| compound | symmetry | case | method | remark | substitution energy [eV] |
|---|---|---|---|---|---|
| trigonal titanium hafnium niobium carbide TiHf4NbC6 | P3m1 | nitrogen atom occupying a carbon lattice site (site 1 of 6), substitution level 1/24 | DFT (PBEsol) | - | -2.36 |
| trigonal SbTe | P-3m1 | titanium atom occupying an antimony lattice site (site 3 of 3), substitution level 1/18 | rVV10 | doubtful | 1.08 |
| α-Si3N4 | - | selenium atom occupying a silicon lattice site (site 1 of 2), substitution level 1/12 | r2SCAN meta-GGA | - | 8.36 |
| monoclinic intermetallic Mn2Fe3Pt3Ni8 | Pm | molybdenum atom occupying a manganese lattice site (next to 1 Fe, 1 Mn, 8 Ni and 2 Pt), substitution level 1/4 | SOGGA | doubtful: it includes the strain energy of another functional's geometry | 0.06 |
| rhombohedral intermetallic Nb2Cr3Co | R-3m | iron atom occupying a cobalt lattice site, substitution level 1/4 | r2SCAN meta-GGA | doubtful: the cells may be in different spin or electronic states, so their differences needn't come from the stated change | -0.92 |
| Sc6InAl5 | C2/m | Cd substituting for Al (site 3 of 3), 1 in 10 | SCAN | doubtful: it includes the strain energy of another functional's geometry | 0.12 |
| rhombohedral La2GeI2 | R-3m | arsenic atom occupying a germanium lattice site, substitution level 1/7 | rVV10 | doubtful | -1.65 |
| rhombohedral ordered InTe0.5Se0.5 | R-3m | chlorine atom occupying a selenium lattice site, substitution level 1/7 | HSE06 hybrid DFT | doubtful: it includes the strain energy of another functional's geometry | -0.11 |
| Ga4Al2PAs5 | R3 | Ge substituting for P, 1 in 4 | HSE06 hybrid DFT | doubtful: it includes the strain energy of another functional's geometry | 1.90 |
| orthorhombic yttrium cobalt telluride Y7Co2Te2 | Imm2 | phosphorus atom occupying a tellurium lattice site (8-fold site), substitution level 1/6 | vdW-DF3-opt2 | doubtful: it includes the strain energy of another functional's geometry | 0.04 |
| tetragonal thallium telluride Tl5Te3 | I4/mcm | selenium atom occupying a tellurium lattice site (10-fold site), substitution level 1/12 | DFT-LDA | doubtful: it includes the strain energy of another functional's geometry | -0.02 |
| HfZrCS | P-6m2 | F substituting for C, 1 in 8 | r2SCAN meta-GGA | - | 0.24 |